First-principles data

compound  space group  method  atomic volume [Å3/atom]
PdBe4Zn  P63mc  r²SCAN  10
YAlAc2O6  Fm-3m  r²SCAN  14
LiAsTe2  No. 9  r2SCAN+rVV10  27
CaAlTeBr3  P3m1  r2SCAN+D3  32